Sc6CrIr5 in Immm, at 6 GPa by DFT (LDA) → D(E) averaged from about 0.4 eV below to about 0.4 eV above EF 0.545 states/eV per atom, degree of spin polarisation around EF -43.86 %, maximum atom-resolved spin moment 2.618 Bohr magnetons
hexagonal HfNi6Ge6 in #191 by PET-OMat-S (machine-learned potential) (remark: without LO-TO splitting) → ω_max(Γ) 329 cm^-1